DFT results

compound  space group  functional  share of polar phonons in the pure crystal's scattering of holes at 600 K [%]  ratio of the best axis's peak power factor with holes at 600 K by AMSET to the worst axis's at that doping  peak power factor with holes at 600 K by AMSET along the best axis [μW/(cm K²)]  conductivity with 10¹⁹ holes per cm³ at 600 K by AMSET [S/cm]  mobility with 10¹⁹ holes per cm³ at 600 K by AMSET [cm²/(V s)]
Na3AlP2  Ibam  AMSET without the carriers' screening of phonons (r2SCAN's bands fitted to HSE06's, with spin-orbit coupling)  97  11.7  17.2  3  2
BiNbO4  #52  AMSET without the carriers' screening of phonons (r2SCAN's bands fitted to HSE06's, with spin-orbit coupling)  98  1.8  5.3  2  1
Mg2HgSe3  #9  AMSET without the carriers' screening of phonons (r2SCAN's bands fitted to HSE06's, with spin-orbit coupling)  95  2.4  6.7  5  3
ordered CuIn0.5Ga0.5Te2  #82  AMSET without the carriers' screening of phonons (r2SCAN's bands fitted to HSE06's, with spin-orbit coupling)  89  1.0  27.3  122  76